DFT results

[HSE06 hybrid DFT] Sr2Li2CuAgO4 [C2]: SrLiCuO2–SrLiAgO2 mixing energy (P-4m2 endmembers as reference) = -11.34 meV per atom